Computed values

Within r²SCAN + spin-orbit coupling, C13H11ClF2N2O3 (P-1) is found to have a valence-band spin splitting of 0.00 meV, a VB spin-splitting coefficient α of 0.00 eV Å, a magnitude of the conduction-band spin splitting of 0.00 meV and a linear spin-splitting coefficient of the conduction band of 0.00 eV Å.
Within r²SCAN+rVV10, C6H10Cl4N2Pt (P21/c, #14) is found to have an E_hull of 264 meV atom⁻¹, a cohesive energy E_c of 4.17 eV/atom, a calculated density of 2.50 g/cc and an E_form (SOC) of -0.229 eV/atom.
LaPdCu4 (P-6m2) was studied in r2SCAN, where its absorptive part of the interband relative permittivity at 3 eV equals 11 and its absorptive part of the interband relative permittivity at 5 eV equals 6.6.
Within r2SCAN, Pt3Ag (P4/mmm) is found to have an ε′(633 nm) of -18 and an imaginary permittivity ε″ at 633 nm of 22.